DFT results

At the RPBE//r2SCAN+rVV10 level, the reaction CH3(g) + H* → CH4(g) (abstraction by a radical) at a surface Si atom on H-Si(110) surface (lateral cell size 1.25 nm²) (remark: not checked against measurements) shows an adsorption energy before reaction (negative if bound) of 0.06 eV, a reaction energy (from the separated reactants to the separated products) of -1.32 eV, a reaction energy (from the separated reactants to the adsorbed products, before desorption) of -1.27 eV and a desorption energy of the gaseous product of -0.05 eV.
At the RPBE//r2SCAN+rVV10 level, the etch step (*O)3SiBr + H2O(g) → (*O)2SiBr(OH) + *OH (H2O breaking the Si-O back bond) on α-cristobalite SiO2(101) surface with 4.9 single silanols/nm² (1.63 nm² slab model) (remark: not checked against measurements) shows an adsorption energy before reaction (negative if bound) of -0.30 eV, a reaction energy (from the separated reactants to the product) of 1.75 eV and a reaction energy (from the separated reactants to the product, at the best site found) of 0.28 eV.